## the sublimation 1/2 Ir2(cod)2(OEt)2(s) → IrC10H17O(g), molecular crystal, space group P2/c, 2 formula units per primitive cell
r²SCAN+rVV10//rev-vdW-DF2 results
remark: the same calculation in rev-vdW-DF2 missed its lab check on differences between like compounds
static sublimation energy (no vibrations): 225.8 kJ/mol
sublimation enthalpy at 298 K (estimated as the static energy minus 2RT): 220.8 kJ/mol